AlMe2(OiPr) adsorbed on bare wurtzite ZnO(10-10), undissociated, 0.75 molecules/nm²
functional: RPBE-D3//r²SCAN+rVV10
remark: not checked against measurements; counts from the monomer, though the vapour can be largely dimers
energy of adsorption, negative when adsorption is favorable: -3.01 eV

H2 adsorbed on Al-terminated γ-TiAl(110) precovered with 11.0 Cl per nm², 1.37 nm² cell
functional: RPBE//rev-vdW-DF2
remark: the same calculation in rev-vdW-DF2 missed its lab check on clean surfaces; the surface itself rearranges; the layer rearranges into a lower form than its reference; may include a further rebuilding of the surface; the layer is metastable
E_ad (negative = bound): 0.02 eV
E_ads − E_ads(clean surface), positive if weaker: 0.02 eV